Computed values

When a (001)-oriented BiIn₂Ca surface (space group P4/mmm, tetragonal) is calculated with r2SCAN meta-GGA (remark: on the CaBi side of (001), O next to Ca, H to Ca and In), the energy of H2O's fragments side by side in r2SCAN is -0.82 eV.
We ran r2SCAN meta-GGA on a (011̄2)-oriented Rh₃NiSr₂ surface (space group R3̄m, rhombohedral) (remark: on (01−12), O next to Sr, H to Rh) and found that its energy of H2O's fragments side by side in r2SCAN is -2.62 eV.